Computed values

Task: estimate the r2SCAN+U result for trigonal LiInMo3O8 (P3m1, trigonal).
Answer: volume per atom 11.0 Å³ per atom